Computed values

Task: estimate the transition-state theory on optB88-vdW//r2SCAN+rVV10 (no better than guessing on published processes) result for the initial uptake of tetrakis(dimethylamido)hafnium after the inhibitor butanal (100 Pa; a layer with a one-molecule gap in each cell wherever it stays) on bare TiN(100) versus amorphous HfO2 with 6.7 OH per nm² (precursor at 10 Pa) (remark: r2SCAN+rVV10 missed its lab check on sticking probabilities; first steps on ideal surfaces, not a film's selectivity; one patch of a glass that a learned potential made; the limits are for a further step that takes 1 s or no time; this approach missed its lab check on selectivity; uptake on HfO2 is rough; uptake on TiN(100) is rough).
Answer: lower limit of lg(r_TiN(100)/r_HfO$_2$) at 150 °C -28.0, lower limit of lg(r_TiN(100)/r_HfO$_2$) at 250 °C -24.9, lower limit of lg(r_TiN(100)/r_HfO$_2$) at 350 °C -22.8, upper bound on log10(r_TiN(100)/r_HfO$_2$) at 150 °C -20.8, upper bound on log10(r_TiN(100)/r_HfO$_2$) at 250 °C -19.0 and upper bound on log10(r_TiN(100)/r_HfO$_2$) at 350 °C -17.8